## α-cristobalite SiO2(101) with 4.9 single silanols per nm², reaction Ge-O-H* + GaMe3 → Ge-O-GaMe2* + CH4 (next cycle's ligand exchange; following O-H* + GeCl4 → O-GeCl3* + HCl and then O-GeCl3* + H2O → O-GeCl2(OH)* + HCl and then O-GeCl2(OH)* + H2O → O-GeCl(OH)2* + HCl and then O-GeCl(OH)2* + H2O → O-Ge(OH)3* + HCl; the grafted Ge is bonded to one O of the surface), 1.63 nm² cell
HSE06-D3(BJ)//r2SCAN+rVV10 with a ωB97M-V cluster correction results
remark: not checked against measurements
adsorption energy prior to reaction (negative values indicate binding): -0.88 eV
final-state energy with the by-product desorbed, referenced to the isolated reactants: -1.36 eV
net energy change for adsorption plus surface reaction, starting from separated reactants and excluding product desorption: -1.60 eV
volatile by-product desorption energy: 0.24 eV